formula	case	functional	remark	interlayer charge transfer (electrons moved from the lower to the upper layer) [×10¹² cm⁻²]
Janus WSSe homobilayer with atomic sequence S-W-Se-Se-W-S and stacking sequence AbA BcB from bottom to top	biaxial strain ε = +4%, site order: bottom to top, uppercase = anion	r2SCAN+rVV10	not checked against measurements	1.49